Simulation summary

MoSi (space group Pm-3m), wavelength: 633, thickness: 10; PBEsol, for the best-conducting or the mean polarisation; energy of the lowest-lying plasmon mode for the most conducting or the mean polarization 2.93 eV